DFT results

Sc2CoPt3Ag2 in No. 69 was studied in r2SCAN+rVV10, where its volume equals 15.8 Å³ per atom.
Within r2SCANh+SOC, CdZn4Se4Te in No. 160 is found to have a volume of 24.9 Å³ per atom.